PbCd2Ni6Te3O18 (space group P63/m) was studied in r²SCAN+U, where its electrons per atom (filled shells, Ni 3d) equals 8.2, its band centre from the valence band top (filled shells, Ni 3d) equals -2.51 eV, its electrons per atom (filled shells, Te 5s) equals 0.7, its band centre from the valence band top (filled shells, Te 5s) equals -9.91 eV, its electrons per atom (filled shells, Te 5p) equals 1.3 and its band centre from the valence band top (filled shells, Te 5p) equals -5.68 eV.
orthorhombic La2RhPtGe4 (space group Amm2, No. 38) was studied in DFT (r2SCAN), where its electrons per atom (filled shells, La 5d) equals 2.1, its band centre from the Fermi level (filled shells, La 5d) equals -2.52 eV, its electrons per atom (filled shells, La 4f) equals 0.2, its band centre from the Fermi level (filled shells, La 4f) equals -1.79 eV, its electrons per atom (filled shells, Rh 4d) equals 8.3 and its band centre from the Fermi level (filled shells, Rh 4d) equals -2.79 eV.
trigonal RbAgMoCl6 (space group P312, No. 149) was studied in r²SCAN+U+rVV10, where its electrons per atom (filled shells, Rb 4p) equals 6.0, its band centre from the valence band top (filled shells, Rb 4p) equals -9.62 eV, its electrons per atom (filled shells, Ag 4d) equals 9.9, its band centre from the valence band top (filled shells, Ag 4d) equals -1.69 eV, its electrons per atom (filled shells, Mo 4d) equals 4.4 and its electrons per atom (filled shells, Cl 3p) equals 5.5.
Within r²SCAN+rVV10, Ag3AuTe2 (space group P-1) is found to have an electrons per atom (filled shells, Ag 4d) of 9.9, a band centre from the Fermi level (filled shells, Ag 4d) of -4.22 eV, an electrons per atom (filled shells, Au 5d) of 9.7, a band centre from the Fermi level (filled shells, Au 5d) of -4.32 eV, an electrons per atom (filled shells, Te 5s) of 1.9 and a band centre from the Fermi level (filled shells, Te 5s) of -11.31 eV.